First-principles data

bare (0001) face of ruthenium, reaction [C4H9S]* + SiH2(NEt2)2 → NEt2* + [C4H9S]SiH2(NEt2) (SiH2(NEt2)2 = bis(diethylamino)silane) at a full inhibitor layer of butanethiol (bound by BuSH → C4H9S* + ½ H2; 5.7 per nm²), 1.57 nm² periodic slab model by r2SCAN+rVV10 (remark: not checked against measurements; from a constrained structure, not a true saddle) -> transition-state energy (relative to the separated reactants) 6.52 eV, activation barrier (from the adsorbed state) 7.13 eV
amorphous HfO2 surface bearing 6.7 OH groups per nm², reaction O-H* + GaMe3 → O-GaMe2* + CH4 (GaMe3 = trimethylgallium) at a full inhibitor layer of (dimethylamino)trimethylsilane (bound by SiMe3(NMe2) + H* → SiC3H9* + C2H7N; 2.5 per nm²), 1.19 nm² supercell, gas pressure 10 Pa by transition-state theory on optB88-vdW//r2SCAN+rVV10 (remark: not checked against measurements; one patch of a glass that a learned potential made; with estimated vibrations) -> Arrhenius activation energy of the reaction from the adsorbed state (250 °C) 0.55 eV, log10 of the rate constant of the reaction from the adsorbed state in s⁻¹ (250 °C) 7.9, log10 of the reverse rate constant in s⁻¹ (250 °C) -4.9, log10 of the rate constant of desorption of the gaseous product in s⁻¹ (250 °C) 12.9, log10 of the reaction probability per collision (250 °C) -6.2
amorphous SiO2 surface bearing 4.1 OH groups per nm², bis(ethylcyclopentadienyl)ruthenium adsorbed on a full inhibitor layer of phenylphosphonic acid (bound by PhPO3H2 + OH* → PC6H6O3* + H2O; 3.4 per nm²), less one molecule per cell,, 1.45 nm² periodic slab model by ωB97M-V//r2SCAN+rVV10 (remark: not checked against measurements; one patch of a glass that a learned potential made; the slab has a lower form) -> molecular adsorption energy (negative if bound) -0.99 eV
bare (110) face of tungsten, MoCl5 adsorbed on a full inhibitor layer of pinacolborane (bound by HBpin → BC6H12O2* + ½ H2; 2.7 per nm²), 1.48 nm² periodic slab model by optB88-vdW//r2SCAN+rVV10 (remark: not checked against measurements; it binds more strongly between the inhibitors; the adsorbed precursor is ionized, so this holds only at about one per cell) -> molecular adsorption energy (negative if bound) -2.07 eV
bare TiN(100), reaction Rh(acac)3 → Rh(acac)2* + acac* (Rh(acac)3 = tris(acetylacetonato)rhodium), 1.78 nm² cell, gas at 10 Pa by transition-state theory on rev-vdW-DF2//r2SCAN+rVV10 (remark: this method missed its lab check on sticking probabilities; a higher saddle may lie on the way) -> log10 of the reverse rate constant in s⁻¹ (250 °C) 10.0
amorphous Si3N4 with 4.3 NH2 and 4.3 NH per nm², carrying the product of CoCp(CO)2 → Co(C5H5)(CO)* + CO, reaction Co(C5H5)(CO)* + H2 → CoH(CO)* + CpH, 1.16 nm² periodic slab model by optB88-vdW//r2SCAN+rVV10 (remark: not checked against measurements; its edge-sharing tetrahedra may be unusually reactive; one patch of a glass that a learned potential made; the precursor's own reaction is doubtful; the reference surface relaxed to a lower form; the slab has a lower form) -> reaction energy (from the separated reactants to the adsorbed products) 1.38 eV, reaction energy (from the separated reactants to the separated products) 2.02 eV, reaction energy (from the separated reactants to the separated products, with the surface annealed) 1.21 eV, desorption energy of the gaseous product 0.64 eV
bare (111) face of platinum, reaction Ru(acac)2(CO)2 → Ru(acac)2(CO)* + CO* (Ru(acac)2(CO)2 = bis(acetylacetonato)dicarbonylruthenium), 1.67 nm² periodic slab model by optB88-vdW//r2SCAN+rVV10 (remark: r2SCAN+rVV10 missed its lab check on barriers; the adsorbed molecule has a nearly broken bond) -> activation barrier (from the adsorbed state) 0.87 eV
bare Cu(111), reaction [C6H6N]* + HfCp(OMe)3 → OMe* + [C6H6N]Hf(C5H5)(OMe)2 (HfCp(OMe)3 = (cyclopentadienyl)trimethoxohafnium) at a full inhibitor layer of aniline (bound by aniline → C6H6N* + ½ H2; 5.4 per nm²), 1.48 nm² cell by optB88-vdW//r2SCAN+rVV10 (remark: not checked against measurements; a surface atom is drawn up, over an unknown barrier) -> reaction energy (from the separated reactants to the separated products) 1.69 eV
Si(100)-(2×1) surface with one NH2 and one H per dimer and all NH2 groups aligned on one side of the row, reaction Si-H* + Ru(tmm)(CO)3 → Si-Ru(CO)3(tmm·H)* (Ru(tmm)(CO)3 = tricarbonyl(trimethylenemethane)ruthenium) at a full inhibitor layer of butanethiol (bound by BuSH + NH2* → C4H9S* + NH3; 3.4 per nm²), less one molecule per cell,, 1.18 nm² supercell, gas pressure 10 Pa by transition-state theory on r2SCAN+rVV10 (remark: not checked against measurements; its electronic state is in doubt; with estimated vibrations) -> Arrhenius activation energy of the reaction from the adsorbed state (250 °C) 1.68 eV, log10 of the prefactor of the reaction from the adsorbed state in s⁻¹ (250 °C) 12.3, log10 of the rate constant of the reaction from the adsorbed state in s⁻¹ (250 °C) -3.9, log10 of the reverse rate constant in s⁻¹ (250 °C) 0.9, log10 of the forward rate per site in s⁻¹, ignoring the reverse reaction (250 °C) -12.6